First-principles data

## initially clean InP(110) after adsorption of 8.2 N atoms per nm², 1.47 nm² cell
r²SCAN+rVV10 results
remark: a rebuilt layer, which a real surface needn't reach; this coverage is unstable against its neighbours, or a lower structure was missed
mean N-In bond length (added N bonded to 2 In and 1 P, with at least one of those over 0.6 Å above it): 2.158 Å
mean N-P bond length (added N bonded to 2 In and 1 P, with at least one of those over 0.6 Å above it): 1.617 Å

## tetragonal (P42/nmc) Hf0.5Zr0.5O2 with Tm on 12.5% of the cation sites and compensating vacancies on 3.12% of the O sites, stress-free, one quasi-random Hf14Zr14Tm4O62 cell
r²SCAN+rVV10 results
remark: not checked against measurements; the tetragonal cell is distorted, and is tetragonal only on average
K$_{VRH}$: 203 GPa
Hill-averaged shear modulus: 79 GPa

## the aqueous cleavage of the Si-Si bond of Si(OH)-Si at a corner of a ten-atom cage cut from silicon and capped with H, as on a (111) face (a cluster model of silicon) by NH2O⁻, 3 further explicit waters, etchant at 1 mol/L, associative path
PBE0-D3(BJ)/SMD//B3LYP-D4 results
remark: this method missed its lab check
relative Gibbs energy of the pre-reactive complex (25 °C, separated reactants as zero): -28.9 kJ mol⁻¹
G(TS1) − G(separated reactants) for Si–O bond formation with H transfer at 25 °C: 9.6 kJ mol⁻¹
Gibbs energy change from the separated reactants to the first intermediate (adduct) at 25 °C: -2.6 kJ mol⁻¹
ΔG of the second intermediate vs. separated reactants (bond broken, new group bound to the center, 25 °C): 1.0 kJ mol⁻¹
Gibbs free energy of TS3 (H transfer) relative to the separated reactants at 25 °C: 19.4 kJ mol⁻¹
ΔG(separated reactants → product complex) at 25 °C: -60.0 kJ mol⁻¹

## hexagonal Ta$_{5}$N$_{6}$ (space group P6$_{3}$/mcm), interstitial carbon (C$_{\mathrm{i}}$), most stable site, C takes a site of N and pushes that atom out, C next to 1 N, host N displaced off the lattice sites
r2SCAN results
remark: the real crystal is probably full of vacancies, unlike this ideal one
Bader charge on C: -0.88 e
QTAIM atomic basin volume of C: 8.2 Å3

## amorphous HfO2 on amorphous InGaZnO4, Ga atom (bonded to 4 O at 1.82 to 1.88 Å; 2.7 Å from the defect's centre; 5.8 Å into the amorphous InGaZnO4 from the other interface) at an O vacancy (charge +2; 6.5 Å into the amorphous InGaZnO4 from the interface) in a stack
PBEsol ΔSCF on HSE06 geometries results
remark: atoms' shifts narrowly missed their lab check; one small model of the interface
Ga 2p binding energy shift relative to the average inside the defect-free amorphous InGaZnO$_{4}$: 0.68 eV
ΔE$_{init}$(Ga 2p) relative to the mean binding energy inside defect-free a-InGaZnO$_{4}$: 0.65 eV
ΔBE(Ga 2p), final-state component, w.r.t. avg. BE inside defect-free a-InGaZnO$_{4}$: 0.03 eV

## Zn migration along the hcp Ru (10$\bar{1}$2)[1$\bar{2}$10] symmetric tilt GB
RPBE results
remark: the same calculation in r2SCAN missed its lab check
vacancy-mediated migration barrier of substitutional Zn on Ru sites along [1$\bar{2}$10], as an Zn–vacancy pair: 1.99 eV
vacancy-mediated migration barrier of substitutional Zn on Ru sites along [10$\bar{1}$$\bar{1}$], as an Zn–vacancy pair: 2.34 eV

## fluorinated m-HfO$_{2}$(001) with 7.6 bridging F/nm², N atom (bonded to N and O) of intact adsorbed N2O, coverage 0.95 per nm²
r²SCAN ΔSCF on r²SCAN+rVV10 geometries results
remark: not checked against measurements; one of several forms of this termination; the surface is metastable, as it has a lower form; less sure, as electrons probably drifted into a level that the hole pulls down
core-level N 1s binding-energy shift (relative to N bonded to N and O in gaseous N2O): -0.87 eV
final-state (screening) part of the N 1s shift (relative to N bonded to N and O in gaseous N2O): -1.96 eV

## C on O's site with added H near the interface of amorphous SiO2 on β-Ga2O3(-201), 3.2 Å into the β-Ga2O3 from interface 1
HSE06 results
remark: one site in one model; shallow levels aren't counted; the passivant doesn't stay bonded at the defect; includes a wider rearrangement of the stack; its depth differs with its charge
preferred charge state for Fermi level at VBM (β-Ga$_{2}$O$_{3}$): 7 e
favored defect charge state with the Fermi level at E$_{C}$ of β-Ga$_{2}$O$_{3}$: -1 e

## tetragonal niobium trialuminide (NbAl$_{3}$) (space group I4/mmm), potassium incorporated on the aluminum sublattice (KAl), the lowest of the inequivalent sites
r2SCAN results
Bader charge on K: 0.42 e
magnetic moment on the K atom: 0 μB
defect relaxation volume: 15.9 Å3
d$_{min}$(K-Nb): 2.87 Å
d$_{min}$(K-Al): 2.95 Å

## Mo Σ5 (001) twist GB (bcc) with Ca, one solute atom per 0.99 nm²
r2SCAN results
remark: not checked against measurements
ΔE$_{seg}$,FS from substitutional bulk Mo, minimum-energy site on either fracture surface, negative if bound: -4.63 eV

## wurtzite GaN (space group P63mc), Be on Ga's site next to Mg on Ga's site, charge -1, spin 1/2, about C1 symmetry, nucleus: Ga with 4 N at 1.94 to 1.96 Å, 3.44 Å from the atom with the most spin
r²SCAN on HSE06 geometries results
remark: the sign means little, as η is near 1
C$_{Q}$(⁶⁹Ga): -5.98 MHz

## β-trisilicon tetranitride, complex of carbon incorporated on the silicon sublattice and aluminum incorporated on the silicon sublattice (CSi–AlSi), net spin 1 μB at charge 0 and 0 μB at charge -1, in a metastable form at charge -1
HISS results
ΔQ in the one-dimensional configuration coordinate diagram (0/-1): 1.19 amu^½ Å
ΔR$_{max}$ between charge states 0 and -1: 0.14 Å

## alpha-aluminum(III) oxide (space group R$\bar{3}$c), complex of magnesium incorporated on the aluminum sublattice and carbon incorporated on the aluminum sublattice (MgAl–CAl), charge +3, spin 3/2, about C1 symmetry, nucleus: Al with 6 O at 1.83 to 2.02 Å, 2.02 Å from the atom with the most spin
DD-PBE0 on HSE06 geometries results
remark: the ground state is unsure; the isotropic part lacks core polarization
isotropic ²⁷Al HFCC: -11.5 MHz
axial part b of the aluminum-27 hyperfine interaction (A∥ = A$_{iso}$ + 2b): -0.15 MHz

## cubic gold dialuminide (AuAl$_{2}$) (space group Fm$\bar{3}$m), free-standing 3.12 nm thick (111) film, 27 atomic layers, both faces Al-terminated and cut 0.87 Å above the next Au layer
PBEsol on rescaled r²SCAN geometries results
remark: this method missed its lab check on elements' work functions
Φ: 4.42 eV

## amorphous ZrO2 on amorphous Al2O3, Zr atom (bonded to 6 O at 2.04 to 2.35 Å; 2.3 Å from the defect's centre; 4.2 Å into the amorphous ZrO2 from the interface) at an O vacancy (charge 0; 5.6 Å into the amorphous ZrO2 from the interface) in a stack
r²SCAN ΔSCF on HSE06 geometries results
remark: atoms' shifts narrowly missed their lab check; one small model of the interface
XPS binding-energy shift of Zr 3d from the same atom's defect-free value: -1.45 eV

## cubic scandium sesquioxide, missing scandium atom (VSc), on the Sc site with 6 O neighbours at a mean 2.12 Å, net spin 0 μB at charge +1 and 1 μB at charge 0
r2SCAN results
remark: the spin is unsure; may be a broken-symmetry spin state; such values missed their lab check
effective phonon frequency ħΩ for charge state +1 in the +1/0 configuration coordinate diagram: 35 meV
lattice relaxation energy in charge state 0, starting from the relaxed structure of charge state +1: 0.87 eV
Huang–Rhys factor for lattice relaxation after the charge-state change +1 → 0, evaluated in charge state 0: 16
effective phonon frequency ħΩ for charge state 0 in the +1/0 configuration coordinate diagram: 47 meV
emission FWHM at 0 K for electron capture in charge state +1: 0.54 eV

## gaseous BN, name: boron mononitride
G0W0@ωB97X-D3(BJ)//ωB97X-D3(BJ) results
remark: not checked against measurements
binding energy of occupied level 1 counted down from the HOMO, degenerate levels counted once: 11.6 eV
binding energy of occupied level 2 counted down from the HOMO, degenerate levels counted once: 12.3 eV
binding energy of occupied level 3 counted down from the HOMO, degenerate levels counted once: 12.4 eV
binding energy of occupied level 4 counted down from the HOMO, degenerate levels counted once: 13.0 eV
binding energy of occupied level 5 counted down from the HOMO, degenerate levels counted once: 13.5 eV
binding energy of occupied level 6 counted down from the HOMO, degenerate levels counted once: 14.7 eV

## adsorbate-free Ge(001)-(2×1) strained biaxially by −3.0% in the surface plane, neutral Sb atom on Ge's site, 1.20 nm² cell
rev-vdW-DF2//r²SCAN+rVV10 results
remark: r2SCAN+rVV10 missed its lab check; its electronic state is in doubt; the reference has a trapped carrier, so it depends on that one's depth
segregation energy from the ninth to the second atomic layer, negative if favourable: -1.08 eV
ΔE(9→3) between dimer rows, negative when favorable: -0.39 eV
energy change on moving the atom from the ninth to the third layer, beneath a dimer row: -0.45 eV
segregation energy from layer 9 to layer 4 (between dimer rows), negative if favorable: -0.34 eV
ΔE$_{seg}$ (L9 → L4, sub-dimer-row site), <0 favourable: -0.29 eV
energy change on moving the atom from the ninth to the sixth layer: -0.18 eV

## Sr/Ta co-substituted Pca2₁ Hf$_{0.5}$Zr$_{0.5}$O$_{2}$ (Sr on 3.12% of cation sites, Ta on 6.25% of cation sites), stress-free, one quasi-random Zr15Hf14Ta2SrO64 cell, uniform polarization reversal through the tetragonal structure
r²SCAN+rVV10 results
remark: not checked against measurements
ΔE$_{sw}$ (switching barrier): 52.6 meV per formula unit
relative energy of the reversed state (initial state = 0, dopants not redistributed): -6.3 meV per formula unit
½ΔP on switching, c-axis component: 53.8 μC cm⁻²

## single Mn adatom on Cu(111) with both in-plane lattice constants reduced by 3%
r²SCAN+rVV10 results
remark: this method missed its lab check on metal adatoms
adatom binding energy relative to the free atom (negative = bound): -2.635 eV

## tetragonal SrTiO3 (space group I4/mcm), Ru on Ti's site, charge -1, spin 1/2, about C4h symmetry, nucleus: O with 1 Ti at 1.89 Å, 1 Ru at 2.00 Å and 3 Sr at 2.68 to 2.85 Å, 2.0 Å from the atom with the most spin, mean of 4 alike
r²SCAN on HSE06 geometries results
remark: some of the distortion may be the host's own; in a test radical the isotropic part was over 25% off the all-electron value
Fermi contact hyperfine coupling a$_{iso}$ of ¹⁷O: -5.97 MHz
¹⁷O anisotropic hfi parameter (A∥ − a)/2: -7.40 MHz

## a-In-Zn-O (cation ratio In:Zn = 1:5), In atom (bonded to 5 O; 3.17 Å from the defect) at interstitial H (charge +1; as a hydroxyl; nearest metals Zn at 2.3 Å, Zn at 2.4 Å, Zn at 2.5 Å, Zn at 2.6 Å and Zn at 3.1 Å)
r2SCAN results
remark: such values missed their lab check, which had only other elements; a learned potential made the glass
nuclear quadrupole interaction constant C_Q(¹¹⁵In): -172 MHz
asymmetry parameter of the nuclear quadrupole interaction: 0.51

## bilayer of HfSSe (S-Hf-Se from the bottom) on HfSSe (Se-Hf-S from the bottom) in AcB AcB stacking, sites lettered from the bottom, anions in capitals
optB86b-vdW results
remark: not checked against measurements
valence-band maximum (VBM) vs. vacuum above the slab: -5.846 eV
CBM energy referenced to the top-surface vacuum level: -5.219 eV

## zinc monoxide (ZnO), complex of sulfur incorporated on the oxygen sublattice and silver incorporated on the zinc sublattice (SO–AgZn), charge 0, spin 1/2, about C3v symmetry, nucleus: Zn with 4 O at 1.97 to 2.02 Å, 4.69 Å from the atom with the most spin
DD-PBE0 on HSE06 geometries results
remark: the isotropic part lacks core polarization
isotropic hyperfine coupling constant of ⁶⁷Zn: 2.77 MHz
axial hyperfine parameter b(⁶⁷Zn) (where A∥ = a + 2b): 0.50 MHz

## Br-covered Ge(111) with one adatom bound to each topmost Ge, etch step (*Ge)2GeBr2 → the surface without it + GeBr2(g) (GeBr2 leaving; once the site has reacted with 1 HBr), 1.25 nm² cell
RPBE//r²SCAN+rVV10 results
remark: not checked against measurements; includes the relief of any strain from the step before; includes the strain of a crowded layer
E(adsorbed products) − E(reactants), before desorption: -1.79 eV

## amorphous SiOCN with 11% H (modelled as Si40O40N18C10H14), reaction Si-O + HBr → Si-Br + H-O of one molecule with one Si-O bond, at one 1.61 Å bond picked as typical, with the attacked Si bonded to 2 O, 1 N and 1 C, and the leaving O to 2 Si at an angle of 152° to the bond
PBE0-D3(BJ) on r²SCAN+rVV10 geometries results
remark: not checked against measurements; the glass is a bond-switching model
energy of the unreacted molecule adjacent to the bond vs. the isolated molecule and guest-free glass: -0.58 eV

## initially clean GaAs(110) after adsorption of 13.3 H atoms per nm², 1.35 nm² cell
HSE06//r²SCAN+rVV10 results
remark: a rebuilt layer, which a real surface needn't reach; r2SCAN+rVV10 missed its lab check on level shifts
energy of the highest occupied electronic state in the slab's upper half, with the vacuum level at zero: -4.87 eV
conduction band minimum of the slab's upper half relative to vacuum: -2.71 eV

## niobium substituted on the hafnium site at the 180° domain wall on (100) in ferroelectric Pca2_1 HfO$_{2}$, with the tetragonal pattern reversed and the polar layers in register, charge +1, defect at (0, 0, 0) of the non-polar parent's cell, one defect per 51 Å² of wall, wall moving with oxygen crossing the cation plane
r²SCAN+rVV10 results
remark: not checked against measurements; uncorrected for its images' field, which can attract the wall
E$_{a}$ for the wall step through the defect, easier direction: 0.137 eV
energy barrier for the DW to step through the point defect, hard direction of motion: 0.197 eV
overall activation energy for the domain wall to cross the defect, easier direction: 0.190 eV
overall activation energy for the domain wall to cross the defect, harder direction: 0.197 eV

## cubic OsAl (space group Pm$\bar{3}$m), P trapped at a vacancy of Os
r2SCAN results
remark: not checked against measurements
log10 of the vacancy concentration per host atom required to trap 50% of the P at 100 °C: -67.3
log10 of the vacancy concentration per host atom required to trap 50% of the P at 400 °C: -38.0
log10 of the vacancy concentration per host atom required to trap 50% of the P at 800 °C: -24.4

## third transition state in the aqueous cleavage of the Si-N bond of Si(NHSiH3)F2-NHSiH3 (a cluster model of silicon nitride) by HO2⁻ (keeping its O-O bond), 3 further explicit waters, etchant at 1 mol/L, associative path; at this point: Si-N breaks
ωB97M-V/SMD//B3LYP-D4 results
Wiberg bond index of the Si–N bond to the leaving group: 0.19
IAO charge on the central Si atom: 1.93 e
IAO-derived partial atomic charge on the N being displaced: -0.99 e

## Ni substituting for Rh at the Σ3 (112)[1$\bar{1}$0] symmetric tilt grain boundary in RhAl with the CsCl structure, one solute atom per 0.87 nm²
r2SCAN results
remark: not checked against measurements
impurity segregation energy at the most favourable site with respect to a substitutional lattice site in bulk RhAl (negative = exothermic): -0.40 eV

## short-circuited RuAl/PbTiO$_{3}$/RuAl (001) heterostructure with Ru-terminated RuAl and with PbTiO$_{3}$ in the tetragonal P4mm phase, 16 cation planes thick, ending in TiO2 below and PbO above, CsCl-type RuAl strained to fit the film, abrupt single-domain model, polarized toward the top interface
TASK on r²SCAN+rVV10 geometries results
remark: the same calculation in HSE06 missed its lab check; the electrode is strained by up to 8.0%
electron Schottky barrier height with polarization pointing away from the interface: 0.98 eV
φ$_{Bn}$ at the interface where P points from the film into the electrode: 0.61 eV
hole SBH at the interface on the tail side of the polarization vector: 1.57 eV
p-type SBH (polarization into the interface): 1.93 eV